Crystal  Space group  Case  Functional  Remark  Result
silicon carbide  P6$_3$mc  P_C at the (0001) double Shockley stacking fault (2SSF) of type (6,2), 4H structure, Zhdanov symbol written toward the silicon face, +1 charge state, energy zero at its cubic site in the bulk on the lower-energy side of the polar stacking fault  HSE06 on r²SCAN geometries (VASP)  not checked against measurements; uncertain by about 0.01 eV from the potential step across the fault  E$_{seg}$ (cubic stacking, 0.9 Å from the fault midplane toward the cation face) 0.172 eV; relative defect energy ΔE at a cubic (k) site 1.6 Å from the fault mid-plane towards the anion-polar face 0.104 eV; relative defect energy ΔE at a cubic (k) site 4.1 Å from the fault mid-plane towards the anion-polar face 0.006 eV
RuO$_4$ adsorbed on the Al-terminated (100) face of RuAl after preadsorption of 2.8 CH$_3$ species per nm²  -  1.07 nm² of surface per periodic cell  optB88-vdW//rev-vdW-DF2  the same calculation in rev-vdW-DF2 missed its lab check on clean surfaces; the surface itself rearranges  binding energy to the surface (negative if bound) -8.21 eV; adsorption energy penalty vs. the clean surface (positive = weaker binding) 0.14 eV
monocation [Pb(CH$_2$N$_5$)(H$_2$O)$_4$]⁺ in water solution  -  roughly square pyramidal, singlet, ligand bound by 1 ring N; ligand, in any protonation state: 5-aminotetrazolate  B3LYP-D4/C-PCM with no outer waters  -  length of the O–H bond to the most positive H atom 0.971 angstrom; zero-point vibrational energy 389.2 kJ mol⁻¹; coordination number of lead 5
near-interface Ge dangling bond backed by three Ge, GeO$_2$ on Ge(001)  -  1.5 Å into the Ge from interface 2, total charge 0, reaction: Ge• + HF → Ge-F + H  r²SCAN + transition-state theory with a kT/h prefactor  one path at one site in one model; the released atom ends up bonded, not free; more than one step, with one saddle converged; not checked against measurements  decadic logarithm of the ZPVE-corrected rate constant of the reverse reaction in s⁻¹ at 125 °C 4.9; decadic logarithm of the ZPVE-corrected rate constant of the reverse reaction in s⁻¹ at 400 °C 8.4
tetragonal (P42/nmc) Hf0.5Zr0.5O2 with Ca on 3.12% of the cation sites and compensating vacancies on 1.56% of the O sites  -  stress-free, one quasi-random Zr16Hf15CaO63 cell  r²SCAN+rVV10  -  effective coordination number around Ca 6.7; mean bond distance of Ca to its bonded neighbours 2.320 angstrom; effective coordination number around Hf 6.5; mean bond distance of Hf to its bonded neighbours 2.134 angstrom; effective coordination number around Zr 6.7; mean bond distance of Zr to its bonded neighbours 2.157 angstrom
gas-phase reaction SiCl3(NEtMe) → SiCl3 + NEtMe  -  -  a collision-limit estimate on r²SCAN-D4//PBE0-D3(BJ)  not checked against measurements  upper limit of log10 k∞ (k∞ in s⁻¹) at 200 °C -20.6; upper limit of log10 k∞ (k∞ in s⁻¹) at 300 °C -13.6; upper limit of log10 k∞ (k∞ in s⁻¹) at 400 °C -8.6
gas-phase reaction HfCl4 + Si(OH)(OSiH3)3 → Hf(OH)Cl3 + SiCl(OSiH3)3  -  second reactant: a molecular model of a lone silanol; surface modeled: silica  transition-state theory with Eckart tunneling on ωB97M-V//ωB97X-D3(BJ)  not checked against measurements; another of the model's groups binds in the highest saddle, which may lie too low; overstated, as the saddle lies below the reactants  log10 of the ratio of reaction rate to collision rate at 100 °C in the high-pressure limit -9.2; log10 of the ratio of reaction rate to collision rate at 200 °C in the high-pressure limit -8.9; log10 of the ratio of reaction rate to collision rate at 300 °C in the high-pressure limit -8.6; log10 of the ratio of reaction rate to collision rate at 400 °C in the high-pressure limit -8.4
rhombohedral YOF  R-3m  B on O's site  DD-RSH-CAM  this charge state isn't settled  B–O nearest-neighbour bond length for charge +5 1.35 angstrom; off-centre displacement of the B atom at charge +5 1.05 angstrom; B–O nearest-neighbour bond length for charge +3 1.37 angstrom; off-centre displacement of the B atom at charge +3 1.14 angstrom; B–O nearest-neighbour bond length for charge +1 1.44 angstrom; off-centre displacement of the B atom at charge +1 0.65 angstrom
Ru(0001)-(2×2) with 0.25 ML of O in hcp sites  -  O atom (bonded to H and C; donating an H bond to O) of intact adsorbed EtCOOH, adsorbed at a surface density of 0.99 × 10¹⁴ per cm²  r²SCAN ΔSCF on r²SCAN+rVV10 geometries  not checked against measurements  core-level O 1s binding-energy shift (relative to O bonded to H and C in gaseous EtCOOH, after adding the adsorbate-free surface's work function) -1.51 eV; initial-state part of the O 1s shift (relative to O bonded to H and C in gaseous EtCOOH, after adding the adsorbate-free surface's work function) 1.04 eV; final-state (screening) part of the O 1s shift (relative to O bonded to H and C in gaseous EtCOOH, after adding the adsorbate-free surface's work function) -2.55 eV
pentamolybdenum trisilicide  I4/mcm  Mo-rich by 0.2 at.%  PBEsol + transition-state theory with r²SCAN vibrations  the same calculation in r2SCAN missed its lab check on diffusion in compounds; a lower path may exist  E$_a$(Mo, ∥ c, 300 °C) for net transport, non-tracer 3.71 eV; log10 D_Mo (cm²/s) at 100 °C, ∥ c, net transport, not tracer -50.2; log10 D_Mo (cm²/s) at 300 °C, ∥ c, net transport, not tracer -32.7; log10 D_Mo (cm²/s) at 400 °C, ∥ c, net transport, not tracer -27.9
reaction Al(CH3)2(Cp)* → Al(CH3)2* + (Cp)* on Al-terminated θ-CuAl2(001)  -  -  rev-vdW-DF2  DFT didn't follow the whole path  length of the breaking Al-C bond in the transition state 2.14 angstrom; imaginary frequency of the transition state (magnitude, rigid slab) 86 cm⁻¹; zero-point energy contribution to the forward activation barrier -0.02 eV
CH$_3$CC(O)CCHCHC(a) → CH$_2$CC(O)CCHCHC(a) + H(a) on the Ir(111) facet  -  -  rev-vdW-DF2  this method missed its lab check  barrier height from the adsorbed reactant to the transition state 0.37 eV